{"compound": "niobium nickel silicide NbNiSi", "space_group": "F4̄3m", "system": "-2.25% equibiaxial strain in (111)", "method": "SevenNet-0 (machine-learned potential)", "strain energy [meV/atom]": 5.168, "⟨σ∥⟩ (tension positive) [GPa]": -2.653}
{"compound": "TiPtSiGe", "space_group": "Pmn21", "system": "+3% uniaxial strain along [100]", "method": "PBE", "strain energy [meV/atom]": 4.808, "uniaxial stress (tension positive) [GPa]": 3.245}
{"compound": "tin silicide SnSi₅", "space_group": "P3m1", "system": "+0.5% equibiaxial strain in (0001)", "method": "PET-MAD-S 1.6 (machine-learned potential)", "strain energy [meV/atom]": 0.573, "⟨σ∥⟩ (tension positive) [GPa]": 0.817}
{"compound": "titanium oxide TiO₂", "space_group": "Pnma", "system": "+2% (010) biaxial strain, out-of-plane dimension fixed", "method": "PET-OMAD-S (machine-learned potential)", "remark": "doubtful", "strain energy [meV/atom]": 10.28, "⟨σ∥⟩ (tension positive) [GPa]": 4.758}
{"compound": "AuTe₂I", "space_group": "Pmma", "system": "-3% equibiaxial strain in (010)", "method": "PBE+D3(BJ)", "strain energy [meV/atom]": 12.05, "⟨σ∥⟩ (tension positive) [GPa]": -2.156}
{"compound": "alpha-GaN", "system": "+3% equibiaxial strain in (112̄0)", "method": "PBE+D3", "strain energy [meV/atom]": 22.92, "⟨σ∥⟩ (tension positive) [GPa]": 10.09}
{"compound": "SnSiGe2", "space_group": "P-4m2", "system": "+1% biaxial strain in the (001) plane", "method": "GFN1-xTB (tight binding)", "strain energy [meV/atom]": 1.242, "⟨σ∥⟩ (tension positive) [GPa]": 0.830}
{"compound": "Sb₂SeTe₂", "system": "two-dimensional crystal, under an in-plane biaxial strain of +3%", "method": "PBE+D3", "strain energy [meV/atom]": 13.71, "mean in-plane stress (σxx + σyy)/2 (negative in compression) [N/m]": 2.242}
{"compound": "KTiPCl", "space_group": "R3m", "system": "under uniaxial strain of -4.5% in the [0001] direction, other dimensions fixed", "method": "PET-OMat-S (machine-learned potential)", "strain energy [meV/atom]": 11.39, "uniaxial stress (tension positive) [GPa]": -3.579}
{"compound": "yttrium lutetium oxide YLuO₃", "space_group": "P3m1", "system": "+1.2% equibiaxial strain in (0001)", "method": "PET-OMAD-S (machine-learned potential)", "strain energy [meV/atom]": 2.404, "⟨σ∥⟩ (tension positive) [GPa]": 2.352}
{"compound": "PtZrSSe3", "system": "sheet, +0.75% biaxial strain in its plane", "method": "PET-OMAD-S (machine-learned potential)", "strain energy [meV/atom]": 0.959, "mean in-plane stress (σxx + σyy)/2 (negative in compression) [N/m]": 0.550}
{"compound": "ordered Mo₀.₂₅W₀.₇₅S₂", "space_group": "R3m", "system": "-0.75% equibiaxial strain in (0001)", "method": "GFN1-xTB (tight binding)", "strain energy [meV/atom]": 1.366, "⟨σ∥⟩ (tension positive) [GPa]": -1.746}